monoclinic Al24Ga7AsN32 [No. 8] / r2SCANh / volume per atom 11 Å3/atom
MnZr2N3 [Immm], neutral N vacancy / DFT (r2SCAN) / change in total cell magnetization due to one vacancy 0.00 Bohr magnetons
La2MgSi2 [P4/mbm] / DFT (r2SCAN) / shear modulus G 45 GPa / E-modulus 111 GPa
tetragonal GaPt4Ni3 [No. 139], (116) surface / DFT-LDA / surface energy γ 2.2 J/m²